r2SCAN predicts that the (100) surface of In2BSb3 in I-4m2 (6.4 Å film) has an average distance from each atom to its closest neighbor of 2.574 Å, a separation of the film's two opposite outermost atomic planes of 5.202 Å and a minimum nearest-neighbour distance of 2.246 Å.
r2SCAN predicts that the Mo₂CSi(112̄0) surface in #187 (5.9 Å film) has an average distance from each atom to its closest neighbor of 2.164 Å, a separation of the film's two opposite outermost atomic planes of 4.393 Å and a minimum nearest-neighbour distance of 1.966 Å.
r2SCAN gives the Sc₄Zn₃Si(101̄0) surface in #166 (4.0 Å film) an average distance from each atom to its closest neighbor of 2.733 Å, a separation of the film's two opposite outermost atomic planes of 3.143 Å and a minimum nearest-neighbour distance of 2.683 Å.
PBEsol predicts that the RuIr₂Co(0 1 0) surface in #8 (4.0 Å film) has an average distance from each atom to its closest neighbor of 2.435 Å, a separation of the film's two opposite outermost atomic planes of 2.525 Å and a minimum nearest-neighbour distance of 2.282 Å.
r2SCAN gives the Cu₂Al(0 0 1) surface in #63 (10.6 Å film) an average distance from each atom to its closest neighbor of 2.528 Å, a separation of the film's two opposite outermost atomic planes of 8.704 Å and a minimum nearest-neighbour distance of 2.516 Å.
PBEsol predicts that the U₂CrN₃(0 1 0) surface in #71 (7.4 Å film) (remark: doubtful) has an average distance from each atom to its closest neighbor of 2.087 Å, a separation of the film's two opposite outermost atomic planes of 6.154 Å and a minimum nearest-neighbour distance of 1.866 Å.
r2SCAN gives the (001) surface of ScPd4As2 in P42/mnm (4.0 Å film) an average distance from each atom to its closest neighbor of 2.475 Å, a separation of the film's two opposite outermost atomic planes of 2.391 Å and a minimum nearest-neighbour distance of 2.433 Å.
PBEsol predicts that the (10-10) surface of Nb2Mn3Al in P63/mmc (8.3 Å film) has an average distance from each atom to its closest neighbor of 2.423 Å, a separation of the film's two opposite outermost atomic planes of 7.288 Å and a minimum nearest-neighbour distance of 1.976 Å.
PBEsol predicts that a slab cut parallel to the (110) plane of TiRu₂Si (about 15 Å thick, with Sn for the outermost Si) has an average distance from each atom to its closest neighbor of 2.541 Å, a z_max − z_min of the atomic positions of 13.56 Å and a minimum distance d_min from a substitution site to any atom in the rest of the slab of 2.650 Å.
r2SCAN predicts that the half-Heusler TiIrAs(1 1 0) surface (6.2 Å film) has an average distance from each atom to its closest neighbor of 2.489 Å, a separation of the film's two opposite outermost atomic planes of 4.382 Å and a minimum nearest-neighbour distance of 2.434 Å.
HSE06 gives the K₄AgCl₅(1 0 0) surface in #79 (19.1 Å film) an average distance from each atom to its closest neighbor of 2.885 Å, a separation of the film's two opposite outermost atomic planes of 18.79 Å and a minimum nearest-neighbour distance of 2.599 Å.
HSE06 gives the Ca₃STe₂(112̄0) surface in #164 (8.6 Å film) an average distance from each atom to its closest neighbor of 2.907 Å, a separation of the film's two opposite outermost atomic planes of 7.069 Å and a minimum nearest-neighbour distance of 2.728 Å.
PBEsol predicts that the U₂N₂Te(1 0 1) surface in #139 (11.0 Å film) has an average distance from each atom to its closest neighbor of 2.369 Å, a separation of the film's two opposite outermost atomic planes of 9.421 Å and a minimum nearest-neighbour distance of 2.088 Å.
r2SCAN gives the La₃Pt₄Ge₂(1 1 0) surface in #12 (8.0 Å film) an average distance from each atom to its closest neighbor of 2.618 Å, a separation of the film's two opposite outermost atomic planes of 6.986 Å and a minimum nearest-neighbour distance of 2.401 Å.
r2SCAN gives the ScTi₂Zn₆(101̄0) surface in #191 (12.7 Å film) an average distance from each atom to its closest neighbor of 2.598 Å, a separation of the film's two opposite outermost atomic planes of 10.99 Å and a minimum nearest-neighbour distance of 2.410 Å.
PBEsol predicts that the ordered In₀.₇₅Ga₀.₂₅As₀.₅Sb₀.₅(1 0 0) surface in #12 (20.1 Å film) has an average distance from each atom to its closest neighbor of 2.771 Å, a separation of the film's two opposite outermost atomic planes of 18.83 Å and a minimum nearest-neighbour distance of 2.694 Å.
PBEsol gives a slab cut parallel to the (110) plane of Sr₄Mg₃Ag (about 11 Å thick (on the ordered crystal's own axes), with Ba for the outermost Sr) an average distance from each atom to its closest neighbor of 3.360 Å, a z_max − z_min of the atomic positions of 9.432 Å and a minimum distance d_min from a substitution site to any atom in the rest of the slab of 3.573 Å.
r2SCAN gives the Ta₄FeRh(1 0 1) surface in #124 (7.8 Å film) an average distance from each atom to its closest neighbor of 2.481 Å, a separation of the film's two opposite outermost atomic planes of 6.336 Å and a minimum nearest-neighbour distance of 2.308 Å.
r2SCAN gives the FeSi-type PtAl(0 0 1) surface (4.9 Å film) an average distance from each atom to its closest neighbor of 2.502 Å, a separation of the film's two opposite outermost atomic planes of 3.090 Å and a minimum nearest-neighbour distance of 2.480 Å.
PBEsol predicts that a slab cut parallel to the (010) plane of Au₃In₂Sn (about 8 Å thick (on the ordered crystal's own axes), with Bi for the outermost In) has an average distance from each atom to its closest neighbor of 2.762 Å, a z_max − z_min of the atomic positions of 6.288 Å and a minimum distance d_min from a substitution site to any atom in the rest of the slab of 2.788 Å.
r2SCAN gives the Sc₄Ni₅Zn(1 1 0) surface in #123 (4.4 Å film) an average distance from each atom to its closest neighbor of 2.480 Å, a separation of the film's two opposite outermost atomic planes of 2.614 Å and a minimum nearest-neighbour distance of 2.448 Å.
r2SCAN predicts that the AgCu(0 0 1) surface in #65 (4.1 Å film) has an average distance from each atom to its closest neighbor of 2.549 Å, a separation of the film's two opposite outermost atomic planes of 2.865 Å and a minimum nearest-neighbour distance of 2.408 Å.
PBEsol predicts that the (100) surface of BaMoFeP2 in I-4m2 (5.8 Å film) has an average distance from each atom to its closest neighbor of 2.488 Å, a separation of the film's two opposite outermost atomic planes of 4.031 Å and a minimum nearest-neighbour distance of 2.244 Å.
PBEsol predicts that a slab cut parallel to the (001) plane of FeAs (iron arsenide) (about 9 Å thick, with Sb for the outermost As) has an average distance from each atom to its closest neighbor of 2.363 Å, a z_max − z_min of the atomic positions of 9.071 Å and a minimum distance d_min from a substitution site to any atom in the rest of the slab of 2.631 Å.
r2SCAN predicts that the Cu₂AsSe₂S(0 1 0) surface in #36 (3.7 Å film) has an average distance from each atom to its closest neighbor of 2.249 Å, a separation of the film's two opposite outermost atomic planes of 1.495 Å and a minimum nearest-neighbour distance of 2.193 Å.
r2SCAN predicts that the MnNiN₂(1 1 0) surface in #122 (7.5 Å film) has an average distance from each atom to its closest neighbor of 1.761 Å, a separation of the film's two opposite outermost atomic planes of 6.309 Å and a minimum nearest-neighbour distance of 1.634 Å.
r2SCAN gives the KRhTe₂(101̄0) surface in #164 (14.1 Å film) an average distance from each atom to its closest neighbor of 2.827 Å, a separation of the film's two opposite outermost atomic planes of 12.49 Å and a minimum nearest-neighbour distance of 2.544 Å.
PBEsol predicts that the RuCo₂Ni(112̄0) surface in #160 (3.8 Å film) has an average distance from each atom to its closest neighbor of 2.332 Å, a separation of the film's two opposite outermost atomic planes of 2.418 Å and a minimum nearest-neighbour distance of 2.217 Å.
r2SCAN predicts that the Ag₄Cu₅(0 0 1) surface in #2 (5.8 Å film) has an average distance from each atom to its closest neighbor of 2.538 Å, a separation of the film's two opposite outermost atomic planes of 4.914 Å and a minimum nearest-neighbour distance of 2.438 Å.
r2SCAN+rVV10 gives a sheet of In2PbF4 in I4/mmm (3 layers) an average distance from each atom to its closest neighbor of 2.460 Å, a z_max − z_min of the atomic positions of 21.56 Å and a mean layer spacing of 7.872 Å.
r2SCAN predicts that the LaRhGeO(1 0 1) surface in #129 (11.1 Å film) has an average distance from each atom to its closest neighbor of 2.334 Å, a separation of the film's two opposite outermost atomic planes of 10.01 Å and a minimum nearest-neighbour distance of 2.224 Å.
r2SCAN predicts that the NbNi₂(101̄0) surface in #194 (8.2 Å film) has an average distance from each atom to its closest neighbor of 2.448 Å, a separation of the film's two opposite outermost atomic planes of 7.000 Å and a minimum nearest-neighbour distance of 2.277 Å.